First-principles data

| compound | space group | system | functional | remark | surface formation energy [J/m2] |
|---|---|---|---|---|---|
| HfPdCu | P4/mmm, No. 123 | (1 1 0) surface plane, 7.1 Å film | r²SCAN+SOC | doubtful: it includes the strain energy of another functional's geometry | 1.71 |
| BiTeS | C2/m, No. 12 | (0 1 0) surface plane, 4.3 Å film | PBEsol | - | 0.28 |